LaPd2AsP (space group P4/nmm) | DFT (r2SCAN) | volume 18.8 Å³/atom